Computed values

[ScF6]³⁻ dissolved in water, S = 0 state in an octahedral environment by ωB97M-V/SMD//B3LYP-D4 with no outer waters => Sc–F Wiberg bond index 0.47